Calculated properties

According to r2SCAN, the (110) surface of Cu2ZnSiTe2S2 [C2] (ending in half a plane of Zn over S, from the bulk band edges) has an electron affinity of 4.27 eV. According to r2SCAN, the tetragonal Ba4Sn3O10 (105) surface [I4/mmm, No. 139] (top layer a half-occupied layer of Ba2O, then O) has an outer atoms move out from slab middle (O) of -0.24 Å and an outer atoms move out from slab middle (Ba) of -0.29 Å. According to r²SCAN+rVV10 with HSE06 band edges, S_Se in orthorhombic tetraindium triselenide [Pnnm, No. 58] (4g (0.35, 0.1, 0), in the defect's most favourable growth limit) has a formation energy with Fermi level at valence band top (charge 0) of 0.06 eV. At the r2SCAN level, the (0001) surface of Ti2P [P-62m] (ending in Ti3P over Ti3P2) shows a work function of 3.38 eV. At the r²SCAN+rVV10 level, TlBrF2 [C2/m] shows a layer electron affinity of 5.55 eV, a layer thickness between outermost nuclei of 3.20 Å, a layer spacing in the crystal of 5.12 Å and a shortest contact between layers of 3.06 Å. According to r2SCAN, the (010) surface of BaVO2(SeO3)F [Pbca] (ending in F over Ba, from the bulk band edges) has an ionization potential of 6.29 eV. At the r²SCAN with HSE06 band edges level, Co_Zn in trigonal CaZn2As2 [P-3m1, No. 164] shows a zero phonon line (electron capture at charge 0) of 0.77 eV, a relaxation energy (electron capture at charge 0) of 0.17 eV, a mean phonon energy (electron capture at charge 0) of 23 meV, a lower bound on the Huang Rhys factor (electron capture at charge 0) of 7.2, a classical barrier to nonradiative capture (electron capture at charge 0) of 0.54 eV and an emission peak if radiative (electron capture at charge 0) of 0.60 eV. According to r2SCAN, the monoclinic lanthanum tantalate (11-1) surface [C2/c, No. 15] (top layer O, then La) has a tensile surface stress averaged over directions of 0.6 N/m.